gas-phase dissociative ionization e⁻ + MgH(NEtMe) → MgH⁺ + NEtMe + 2 e⁻ by r2SCAN-D4//ωB97X-D3(BJ) (remark: not checked against measurements) -> 0 K thermochemical limit for the reaction 9.80 eV
TaMoN [P4/nmm] by DFT-r2SCAN (remark: not checked against measurements; the lattice has imaginary phonons at 295 K in one or more functionals) -> N s-state weight in the summed PDOS at E_F 1 %, N p contribution to the projected density of states at the Fermi level 7 %
aqueous-phase reaction of H3PO4 with GaCl2(PH2)(H2O) to form P(O)(OH)2(OGaCl2(H2O)) and PH3, undissociated species, c = 1 mol/L, pure H2O as implicit solvent only by ωB97M-V/C-PCM//B3LYP-D4 (remark: checked against only a few measurements) -> Gibbs free energy of reaction at 25 °C -45.5 kJ/mol
a-SiO2 (OH coverage 4.1 nm⁻²) after O-H(surf) + Ru(PhEt)(Et-chd)(g) → O-Ru(PhEt)(Et-chd·H)(surf), reaction Ru(PhEt)(Et-chd·H)* + H2 → Ru(Et-chd·H)(H2)* + PhEt, 1.45 nm² of surface per supercell by optB88-vdW//r2SCAN+rVV10 (remark: not checked against measurements; one patch of a glass that a learned potential made; the precursor's own reaction is doubtful; the slab has a lower form) -> ΔE, separated reactants → separated products 1.58 eV
orthorhombic HfO2 [Pca21, orthorhombic], fluorine dopant on an oxygen site (FO), charge 0, spin 1/2, on the O site with 3 Hf at a mean 2.10 Å, about C1 symmetry, nucleus: O with 4 Hf at 2.12 to 2.21 Å, 2.14 Å from the atom with the most spin by PBEsol on HSE06 geometries (remark: this charge is never the stable one; the electron may be partly the host's own) -> ¹⁷O isotropic hyperfine coupling constant -5.19 MHz, ¹⁷O anisotropic HFCC A_aniso (A∥ = A_iso + 2A_aniso) -6.46 MHz, ¹⁷O C_Q 0.78 MHz, atomic spin population (Voronoi partitioning) 0.086 electrons
ScF3(100) (6-fold coordinated site), reaction Sc* + 3 F* + 2 SiI4(g) → Sc vacancy + ScFI2(g) + 2 SiFI3(g) at a top Sc atom (originally bonded to 6 F), periodic surface cell, 1.62 nm² in area by rev-vdW-DF2//r2SCAN+rVV10 (remark: r2SCAN+rVV10 missed its lab check on which materials etch; includes a rearrangement of the surface; the vacancy's form may be peculiar to r2SCAN+rVV10) -> ΔE_rxn per atom removed (overall reaction) 3.87 eV
InGaZnO4 in a low-density amorphous state at 5.24 g/cm³, metal atom (of those within 4 Å) whose 1s level changes most at interstitial H (charge +1) by DFT-r2SCAN (remark: such values missed their lab check; a learned potential made the glass; some sites aren't minima in HSE06) -> magnitude of the ⁷¹Ga quadrupole coupling constant C_Q, averaged over 11 sites where the metal is Ga 16.4 MHz, magnitude of the weakest ⁷¹Ga NMR quadrupolar coupling C_Q among 11 such Ga sites 7.0 MHz, upper end of the range of unsigned ⁷¹Ga quadrupole couplings C_Q at 11 such gallium sites 28.4 MHz, ⁷¹Ga NMR C_Q magnitude spread (1σ, 11 sites where that atom is Ga) 6.2 MHz
fluorinated bixbyite In2O3(111), with 3.4 F per nm², reaction In(C2H5)2* + F* + Zn(C2H5)2(g) → In(C2H5)3* + ZnF(C2H5)(g) at a top In atom (originally bonded to 3 O and 3 F), 1.78 nm² cell by rev-vdW-DF2//r2SCAN+rVV10 (remark: not checked against measurements; a state may be metastable) -> ligand-uptake reaction energy 1.08 eV
reaction NiO(Cp)* → NiO* + (Cp)* on Ni(111) by harmonic transition-state theory on optB88-vdW//rev-vdW-DF2 (remark: the same calculation in rev-vdW-DF2 missed its lab check on barriers) -> base-10 logarithm of the forward reaction rate constant in s⁻¹ at 200 °C 7.9, base-10 logarithm of the forward reaction rate constant in s⁻¹ at 300 °C 8.8, base-10 logarithm of the forward reaction rate constant in s⁻¹ at 400 °C 9.4, log10 of the reverse reaction rate per site in s⁻¹ at unit coverages and 300 °C 10.4
Ni2Si [Pnma], (101) surface, outer planes as cut: Si/Ni/Ni/Ni at depths of 0.0/0.3/0.6/0.7 Å, axes: 5.0 × 3.7 × 7.0 Å by optB88-vdW//rev-vdW-DF2 (remark: not checked against measurements) -> work function 5.1 eV [measured: Ni2Si (Pnma): work function 4.79 eV (polycrystal)]
gaseous HfCpCl, name: chloro(cyclopentadienyl)hafnium by ωB97M-V//ωB97X-D3(BJ) (remark: a ground state's spin is unsure; spin-contaminated) -> ΔE_elec(triplet − singlet) 0.25 eV
Rh [Fm-3m], N trapped at a vacancy, vacancies in equilibrium, under 1 bar each of NH3 and H2, if no compound forms by DFT-r2SCAN (remark: not checked against measurements) -> common logarithm of the equilibrium N-to-host atom ratio in solid solution at 100 °C -42.9, common logarithm of the equilibrium N-to-host atom ratio in solid solution at 400 °C -22.9, common logarithm of the equilibrium N-to-host atom ratio in solid solution at 800 °C -13.4
reaction C6H6* → cyclo[CCHCHCHCHCH]* + H* on Si-terminated C54-TiSi2(111) by optB88-vdW//rev-vdW-DF2 (remark: the same calculation in rev-vdW-DF2 missed its lab check) -> E_a from the adsorbed reactant 1.23 eV, energy of the activated complex relative to the reactant in the gas phase 0.65 eV
an O vacancy near the interface of HfO2/SiO2 on Si(110), 0.6 Å into the amorphous SiO2 from interface 2, the first interface of SiO2 with HfO2, at a site bonded to 2 Hf + 1 Si by DFT-r2SCAN (remark: one site in one model; not converged with the cell's size; the same calculation in HSE06 missed its lab check) -> trap energy E_T − E_V for the +2/0 transition, referenced to the Si valence band 0.68 eV
O-intercalated hcp Ru(10-10) / hcp Ru(10-10) junction at 15.6 O atoms per nm², sequence from the lowest layer up, close-packed atomic rows parallel to each other by DFT-r2SCAN (remark: an idealized interface) -> average Bader charge of O atoms in the interlayer -0.95 e, closest O-Ru approach 2.02 Å
amorphous Si3N4 surface with NH2 and NH densities of 4.3 and 4.3 nm⁻², respectively, bearing Mo(cht)(CO)2* formed from Mo(cht)(CO)3 by CO elimination, reaction Mo(cht)(CO)2* + H2 → Mo(cht)(CO)2(H2) (which leaves the surface), 1.16 nm² of surface per supercell by ωB97M-V//r2SCAN+rVV10 (remark: not checked against measurements; a lower path may exist; its edge-sharing tetrahedra may be unusually reactive; one patch of a glass that a learned potential made; the slab has a lower form) -> activation energy from the adsorbed state 0.98 eV, transition-state energy relative to the separated reactants 0.89 eV
Al2O3 (amorphous), reaction Al-O + CH3OH → Al-OCH3 + H-O of one molecule with one Al-O bond, for the bond with the lowest-energy transition state found by r2SCAN+rVV10 (remark: barely checked against measurements; a learned potential made the glass; probably about 0.2 eV too low, to judge by coupled cluster on molecules; the search is unsure in glasses with a metal; the molecule may have easier ways to react; the attacked bond doesn't fully break; a higher saddle may lie on the way) -> barrier to reaction from the molecule's energetically most favourable state beside the bond 0.05 eV
pair of neutral F and Cr atoms in vacuum, lowest electronic state found, head-on collision, vs. center-of-mass energy by scalar-relativistic ωB97M-V (remark: not checked against measurements) -> r_min at 1 eV 1.325 Å, r_min at 3 eV 1.279 Å, r_min at 10 eV 1.168 Å, r_min at 30 eV 0.990 Å, r_min at 100 eV 0.754 Å, r_min at 300 eV 0.566 Å
amorphous In-Ga-Zn oxide (In:Ga:Zn = 1:3:2), O atom (bonded to 1 Ga and 2 Zn; 3.80 Å from the defect) at an O vacancy (charge 0; the missing O was bonded to 2 In and 1 Ga; nearest metals In at 1.6 Å, Ga at 1.9 Å, In at 2.0 Å, Ga at 3.2 Å and Ga at 3.2 Å) by DFT-r2SCAN (remark: not checked against measurements; a learned potential made the glass; with the core hole its sign may differ) -> ΔE_B(O 1s, initial state) with respect to the pristine-film O average -0.47 eV, initial-state O 1s core-level binding energy shift relative to the same atom in the defect-free structure -0.06 eV
the gas-phase dissociation Mn(allyl) → Mn + allyl by r2SCAN-D4//ωB97X-D3(BJ) (remark: not checked against measurements) -> D_0 1.54 eV
zinc-blende BP, silicon at an interstitial site (Si_i), N_defect = 1E+20 cm-3, zero defect charge by PBEsol (partly with r2SCAN force constants) + T-matrix and Boltzmann transport (remark: the same calculation in r2SCAN missed its lab check; from a small supercell, whose images affect the defect strongly) -> lattice contribution to thermal conductivity at 300 K including boundary scattering with L_b = 20 nm 24.6 W m-1 K-1, lattice contribution to thermal conductivity at 300 K including boundary scattering with L_b = 100 nm 50.9 W m-1 K-1, lattice contribution to thermal conductivity at 300 K including boundary scattering with L_b = 1000 nm 88.2 W m-1 K-1
gaseous Sb(SH)2⁺, singlet, cation of: bis(sulfanyl)antimony by ωB97X-D3(BJ) -> Hirshfeld charge on Sb 0.67 e, Hirshfeld fragment charge per hydrosulfido ligand 0.16 e
gas-phase cleavage of C3F3⁺ into CF2 and C2F with charge retention on C2F, parent molecule: trifluoropropargyl radical by ωB97M-V//ωB97X-D3(BJ) (remark: not checked against measurements) -> dissociation energy at 0 K 6.93 eV
the gas-phase reaction LaCl → La + Cl by CCSD(T)//PBE0-D3(BJ) (remark: not checked against measurements; a ground state's spin is unsure; spin-orbit coupling is treated only roughly) -> bond dissociation enthalpy (BDE) at 298 K 487.8 kJ/mol
MgZn2-type Li2Ca, r2SCAN-relaxed structure by DFT-r2SCAN -> average Fermi velocity 6.80 ×10⁵ m/s
gaseous [AlHMe2]2 by PBE0-D3(BJ) -> dipole moment 0.01 D, E(HOMO) -7.68 eV, theoretical E_LUMO − E_HOMO 7.29 eV, E_ZPVE 418.9 kJ/mol, molar entropy under standard conditions of pressure, 298 K 444 J/(mol K), harmonic frequency of the mode with the highest IR intensity 1455 cm-1
pristine RuAl(110), S atom (in F3S; bonded to 3 F, and to Ru of the surface) of reacted SF6 (split into F3S (on Ru), 2 × F (on Al and Ru) and F (on Al)), surface concentration Γ = 1.00 nm⁻² by r2SCAN+rVV10 (remark: other products may be lower) -> shortest S–F bond 1.59 Å, max. S-F bond distance 1.61 Å, S(adsorbate)-Ru(surface) bond distance 2.01 Å, height above the topmost non-hydrogen atom of the adsorbate-free surface 2.2 Å
monoclinic ZrO2 [P21/c, monoclinic], boron dopant on an oxygen site (BO), at the 4e position, surrounded by 3 zirconium and 1 oxygen atoms averaging 2.21 Å away by DD-RSH-CAM -> shortest B–O bond length, q = -1 1.50 Å, off-center displacement of B (charge state -1) 1.26 Å, shortest B–Zr bond length, q = -3 2.17 Å, off-center displacement of B (charge state -3) 1.01 Å
amorphous In-Ga-Zn oxide (In:Ga:Zn = 1:2:1), O atom (bonded to 3 Ga at 1.83 to 1.95 Å), defect-free, quenched sample 2 by LAK on r2SCAN geometries (remark: such values missed their lab check; a learned potential made the glass) -> C_Q(¹⁷O) 4.67 MHz
an isolated pair of neutral Cr and Sb atoms, lowest electronic state found, classical scattering by the repulsive part of the potential, by centre-of-mass energy by scalar-relativistic Hartree-Fock (remark: not checked against measurements) -> momentum transfer cross-section σ_mt at a collision energy of 100 eV 4.73 Å², momentum transfer cross-section σ_mt at a collision energy of 300 eV 2.87 Å², momentum transfer cross-section σ_mt at a collision energy of 1000 eV 1.47 Å², momentum transfer cross-section σ_mt at a collision energy of 3000 eV 0.768 Å²
W-site Re in free-standing 2H-WSe2 single layer by rev-vdW-DF2 -> charge state with the lowest formation energy at midgap E_F 1 e
gas-phase dissociation GaMe3(OMe2) → GaMe3 + Me2O by PBE0-D3(BJ)//ωB97X-D3(BJ) (remark: not checked against measurements) -> D_0 0.47 eV